Task: estimate the r²SCAN result for Sc<sub>4</sub>Pd<sub>3</sub>AuHg<sub>4</sub> (space group P4mm).
Answer: G-modulus 43 GPa and Young's modulus of elasticity 113 GPa

Task: estimate the strained cells' levels (r²SCAN, without spin-orbit coupling) result for LaIn3S6 (space group P21/m).
Answer: electron DP constant 5.1 eV

Task: estimate the r²SCAN result for LiZrSe<sub>2</sub> (space group P-3m1).
Answer: cell volume per atom 20 A^3/atom

Q: What does a learned potential, harmonic, on a structure that the potential relaxed and DFT didn't give for SrLaNiNbO<sub>6</sub> (space group P2<sub>1</sub>/m)?
A: The minimum optical mode frequency at Γ from a machine-learning force field (MLFF, imaginary modes negative) is 99 cm-1, the highest Γ-point phonon frequency without LO-TO splitting (machine-learning potential) is 816 cm-1, the lowest vibrational wavenumber among modes that double the unit cell (machine-learned force field, negative when imaginary) is 45 cm-1, the most negative phonon frequency (MLIP, 0 if no imaginary modes) is 0 cm-1, the phonon ω<sub>max</sub> (MLIP) is 819 cm-1 and the average phonon frequency from a machine-learning interatomic potential is 322 cm-1.

Task: estimate the r²SCAN, for the best-conducting or the mean polarisation result for Ti<sub>6</sub>ON (space group P-31c) (remark: above a zero of ε1 at 0.30 eV that is too damped to count).
Answer: first plasmon energy E<sub>p</sub> (best-conducting or mean polarisation) 10.26 eV

Q: What does r²SCAN give for Cu<sub>2</sub>NiV<sub>2</sub>O<sub>8</sub> (space group P2<sub>1</sub>/c)?
A: The bulk modulus K is 120 GPa.

Q: What does HSE06 give for PtPo<sub>7</sub>O<sub>16</sub> (space group C2/c)?
A: The calculated electronic band gap is 2.9 eV.

Q: What does r²SCAN give for HfO<sub>2</sub> (space group Pbcn) (temperature: 300)?
A: The lattice thermal conductivity along the most conductive direction at 300 K (BTE, r2SCAN) is 15.16 W/(m K), the average lattice thermal conductivity κ<sub>L</sub> at 300 K without isotope scattering (Boltzmann transport equation, r2SCAN) is 13.37 W/(m K), the τ<sub>4ph</sub>⁻¹/τ<sub>tot</sub>⁻¹ for heat-carrying modes (r2SCAN-BTE, T = 300 K) is 3.5 %, the phonon mean-free-path at a normalised accumulated thermal conductivity of 0.5 at 300 K (Peierls–Boltzmann equation, r²SCAN) is 43.0 nm, the κ<sub>lat</sub> along the a axis at 300 K from the phonon Boltzmann equation in r2SCAN is 14.95 W/(m K) and the r2SCAN lattice thermal conductivity κ<sub>L</sub> in the b direction at 300 K from the phonon Boltzmann equation is 9.67 W/(m K).
Experiment gives HfO2 (monoclinic, P21/c) a thermal conductivity of 1.14 W/(m K).

Task: estimate the r²SCAN result for LiBe<sub>2</sub>AlS<sub>4</sub> (space group P2<sub>1</sub>/c).
Answer: mass density 2.20 g/cc, formation energy ΔE<sub>cp</sub> relative to the most competing phases 58 meV per atom and cohesive energy 4.36 eV per atom

Q: What does r²SCAN give for Ba<sub>7</sub>Ru<sub>8</sub>O<sub>24</sub> (space group Pm-3m)?
A: The cell volume per atom is 13 A^3/atom.

Task: estimate the Boltzmann equation in r²SCAN+rVV10 result for InGa<sub>2</sub>Se<sub>4</sub> (space group P-3m1).
Answer: relative coherence contribution to the lattice thermal conductivity at 300 K (BTE, r2SCAN) 2.00 %, anisotropy factor κ<sub>lat</sub>(max)/κ<sub>lat</sub>(min) at T = 300 K from the BTE with the r2SCAN meta-GGA 11.23, smallest principal value of the lattice thermal conductivity tensor at 300 K from the Boltzmann transport equation with r²SCAN 0.69 W/(m K), mean ratio of phonon line width to phonon frequency at 300 K (DFT-BTE, r2SCAN) 1.70 % and average κ<sub>lat</sub> (r2SCAN+vdW, 300 K) 5.39 W/(m K)

Q: What does r²SCAN+U+rVV10 give for CsNaFe2Si2O8 (space group P21)?
A: The bulk modulus K is 34 GPa.